DFT results

Compound; Symmetry; System; Functional; Remark; Energy relative to the most stable adatom site on the terrace [eV]
Rh (rhodium); Fm-3m, #225; molybdenum as a solute on the (111) face, unreconstructed vicinal (332) surface, close-packed B-type steps (triangular microfacet), terrace width 12.3 Å, Mo adatom in an fcc hollow site on the terrace, one per 8.0 Å of step length; DFT-PBEsol; "not checked against measurements; on a coarse k-mesh"; 0.19